With GGA-PBEsol, we obtain for the point defect In_Zn in tetragonal Hg2Zn2SeTe3 (space group P-4m2) (1-in-8 replacement) an energy of substitution of 0.69 eV.

Calculations on the point defect Tl_In in tetragonal CuInTe2 (space group I-42d) (1-in-10 replacement) with DFT-LDA (remark: doubtful: it includes the strain energy of another functional's geometry) yield an energy of substitution of 0.58 eV.

Calculations on the point defect Co_Pd in tetragonal SrMgPdSi2 (space group I-4m2) (1-in-5 replacement) with GGA-PBEsol yield an energy of substitution of 1.57 eV.

With r²SCAN, we obtain for the point defect C_N in tetragonal SrIrBN (space group P4/nmm) (1-in-8 replacement) an energy of substitution of 3.63 eV.

Calculations on Se substituting for Zn in Zn2SiO4 (space group I-42d) (1 in 12) with optB86b-vdW (remark: doubtful: it includes the strain energy of another functional's geometry) yield an energy of substitution of 4.81 eV.

With PET-MAD-S 1.6 (machine-learned potential), we obtain for the point defect Pb_In (site 2 of 4) in monoclinic In4NAs3 (space group P21) (1-in-16 replacement) an energy of substitution of 0.28 eV.

Calculations on the point defect In_Bi (11-fold site) in a sheet of CuBi (1-in-16 replacement) with GGA-PBEsol yield an energy of substitution of 0.14 eV.

Calculations on the point defect Al_Zn in cubic NiZnAs (space group F-43m) (1-in-8 replacement) with r²SCAN yield an energy of substitution of -0.80 eV.

With r²SCAN, we obtain for the point defect Au_Pd in monoclinic Sc2Pd2Ge (space group C2/c) (1-in-12 replacement) an energy of substitution of 0.34 eV.

Calculations on the point defect Mn_Ti (site 2 of 2) in monoclinic Ti8GaC4 (space group C2/m) (1-in-16 replacement) with GGA-PBEsol (remark: doubtful: it relaxed to a cell whose proportions differ from the given one's by over 8%) yield an energy of substitution of 1.33 eV.

Calculations on the point defect Pb_Mg in tetragonal Mg2Sc3Cu (space group P4/mmm) (1-in-8 replacement) with GGA-PBEsol (remark: doubtful) yield an energy of substitution of -1.23 eV.

With r²SCAN+D3(BJ)+SOC, we obtain for the point defect Br_Se (next to 6 Bi) in triclinic Bi5SbSe2Te7 (space group P1) (1-in-4 replacement) (remark: doubtful: it includes the strain energy of another functional's geometry) an energy of substitution of -0.45 eV.

Calculations on the point defect C_O (next to 2 Ga and 1 Ta) in wolframite-type GaTaO4 (1-in-16 replacement) with MACE-MPA-0 (machine-learned potential) yield an energy of substitution of 7.71 eV.

Calculations on W substituting for Cr in VCr2Mn3 (space group P4/mmm) (1 in 8) with DFT-LDA (remark: doubtful: it includes the strain energy of another functional's geometry) yield an energy of substitution of 0.30 eV.

With HSE, we obtain for the point defect Tl_Cd in orthorhombic CdP2 (space group Pna21) (1-in-8 replacement) (remark: doubtful: it includes the strain energy of another functional's geometry) an energy of substitution of 1.62 eV.

With MACE-MPA-0 (machine-learned potential), we obtain for the point defect Cu_Ir (6-fold site) in cubic Mn4Ir7Ge6 (space group Im-3m) (1-in-14 replacement) (remark: not the ground state) an energy of substitution of 1.67 eV.

With r²SCAN+D3(BJ)-ATM, we obtain for the point defect Sr_K in rhombohedral K2B2ZrO6 (space group R-3m) (1-in-8 replacement) an energy of substitution of 0.13 eV.

With HSE, we obtain for the point defect As_Sn in monoclinic AuAgSn4 (space group C2/m) (1-in-16 replacement) an energy of substitution of 0.30 eV.

Calculations on the point defect Sn_Ga in tetragonal Zr5Co2Ga (space group I4/mcm) (1-in-4 replacement) with GGA-PBEsol yield an energy of substitution of -0.10 eV.

Calculations on the point defect Br_Cl (site 2 of 3) in trigonal La2H2Cl3I (space group P3m1) (1-in-12 replacement) with r²SCAN+D3(BJ) yield an energy of substitution of 0.36 eV.

With r²SCAN, we obtain for Nb substituting for Hf (site 1 of 3) in Hf3Ti2Se9Te (space group P3m1) (1 in 9) (remark: doubtful: it includes the strain energy of another functional's geometry) an energy of substitution of 2.16 eV.

With HSE, we obtain for the point defect Se_P (7-fold site) in hexagonal Sc2Ru12P7 (space group P-6) (1-in-14 replacement) an energy of substitution of 1.69 eV.

With TM, we obtain for K substituting for Sr (9-fold site) in Sr5Ag2Zn (space group Fmmm) (1 in 20) (remark: doubtful: it includes the strain energy of another functional's geometry) an energy of substitution of 0.72 eV.

Calculations on the point defect Au_Ag in monoclinic Ag2HgSnSe2Te2 (space group C2) (1-in-8 replacement) with GGA-PBEsol yield an energy of substitution of 0.28 eV.

With HSE, we obtain for the point defect Ga_B in trigonal SrPt2B (space group P3212) (1-in-9 replacement) an energy of substitution of -0.44 eV.

Calculations on the point defect Cs_K in hexagonal KSrSb (space group P63/mmc) (1-in-16 replacement) with HSE yield an energy of substitution of 0.40 eV.

Calculations on Br substituting for Se in Zr3S5Se (space group P1) (1 in 4) with SG4 (remark: doubtful: it includes the strain energy of another functional's geometry) yield an energy of substitution of -0.52 eV.

With GGA-PBEsol, we obtain for the point defect Cd_Ag in rhombohedral Ba4Ag2Ga (space group R-3m) (1-in-8 replacement) an energy of substitution of -0.15 eV.

Calculations on the point defect Hf_Sc (next to 5 Sb and 1 Te) in orthorhombic Sc4Sb3Te (space group Cmmm) (1-in-16 replacement) with r²SCAN yield an energy of substitution of 1.46 eV.

Calculations on the point defect Ni_Zn (site 1 of 3) in orthorhombic Sr2Ag3Zn4Sn (space group C222) (1-in-12 replacement) with GGA-PBEsol yield an energy of substitution of 0.77 eV.

With GGA-PBEsol, we obtain for Cu substituting for Pd in TaPd2 (space group Immm) (1 in 18) an energy of substitution of 0.74 eV.

Calculations on the point defect Te_Se (site 2 of 3) in trigonal ZrPt2S3Se3 (space group P3m1) (1-in-12 replacement) with r²SCAN+rVV10 yield an energy of substitution of 0.29 eV.